r²SCAN+rVV10 run on C11H12N2O [P21] finished: bulk modulus K = 13 GPa
r²SCAN run on Ta6CrMn5 [Cmmm] finished: bulk modulus K = 247 GPa
r²SCAN+U+rVV10 run on Fe2SbCl8 [C2/m] finished: average QTAIM atomic volume of Fe = 12.5 Å^3, average QTAIM atomic volume of Sb = 17.8 Å^3, average QTAIM atomic volume of Cl = 31.3 Å^3
r²SCAN run on BaZrV2O8 [P-3m1] finished: electron density-of-states effective mass = 2.3 m_0, effective DOS N_c (T = 300 K) = 8.5e+19 cm^-3, CB1–CB2 separation = 0.00 eV, hole effective mass m_h* = 2.2 m_0, m_dh* = 3.9 m_0, N_v at 300 K = 2e+20 cm^-3
r²SCAN run on Li2YbGeO2S2 [C2] finished: number of 5d electrons per ytterbium atom in filled states = 1.0, ytterbium 5d band centre (filled states only, valence band top at zero) = -5.66 eV, number of 4f electrons per ytterbium atom in filled states = 13.9, ytterbium 4f band centre (filled states only, valence band top at zero) = -0.07 eV, number of 4s electrons per germanium atom in filled states = 0.8, germanium 4s band centre (filled states only, valence band top at zero) = -11.05 eV
r²SCAN run on B-type Tb2Si2O7 finished: effective electron mass at 2° to the ab-plane normal = 0.56 m_0, electron effective mass m_e* at 12° from a = 0.59 m_0, effective electron mass at 12° to the b* axis = 0.62 m_0
r²SCAN run on intermetallic MgTi2Al2 [P4/mbm] finished: worst-axis ρ_0λ = 33.2 ×10⁻¹⁶ Ω m²
r²SCAN run on intermetallic TmCoGa5 [P4/mmm] finished: CIELAB lightness L* = 78, a* = 1, color parameter b* = -8, C*_ab = 8
r²SCAN run on intermetallic Sr6Pd3Au [P21/m] finished: theoretical bandgap energy = 0.00 eV
r²SCAN run on Nb4Ge2C [Pbam] finished: NN Nb–C separation = 2.17 Å, NN Nb–Ge separation = 2.67 Å
r²SCAN+rVV10 run on C14H12BrClN2O4 [P21] finished: number of 2p electrons per carbon atom in filled states = 2.6, carbon 2p band centre (filled states only, valence band top at zero) = -5.04 eV, number of 1s electrons per hydrogen atom in filled states = 0.7, hydrogen 1s band centre (filled states only, valence band top at zero) = -5.52 eV, number of 2p electrons per oxygen atom in filled states = 4.3, oxygen 2p band centre (filled states only, valence band top at zero) = -4.04 eV
r²SCAN run on intermetallic CaLa3Fe [Pm-3m] finished: imaginary part of the interband dielectric function at 0.5 eV = 92, imaginary part of the interband dielectric function at 0.75 eV = 49, imaginary part of the interband dielectric function at 1 eV = 34, imaginary part of the interband dielectric function at 1.25 eV = 26, imaginary part of the interband dielectric function at 1.5 eV = 20, imaginary part of the interband dielectric function at 2 eV = 19